Simulation summary

Fe2PdNi in I4/mmm, (100) surface, 5.4 Å film by MACE-MPA-0 (machine-learned potential) → E_surf 1.92 J/m²